{"compound": "InGaZnO4 (amorphous, low density, 5.53 g/cm³)", "system": "In atom (neighbours O at 2.14, 2.16, 2.18, 2.22 and 2.31 Å; nearest metal Ga at 3.11 Å; 2.08 Å from the defect) at an O vacancy (charge +1; the missing O was bonded to 2 In and 1 Zn; nearest metals In at 2.1 Å, In at 2.1 Å, Zn at 2.7 Å, Zn at 3.6 Å and Zn at 3.7 Å)", "method": "HSE06 on r²SCAN geometries", "remark": "a learned potential made the glass; it may ionize in a larger cell; this form is never the stable one in HSE06", "net s spin on the atom (in its PAW sphere) [electrons]": 0.057, "net p spin on the atom (in its PAW sphere) [electrons]": 0.033, "net d spin on the atom (in its PAW sphere) [electrons]": 0.007}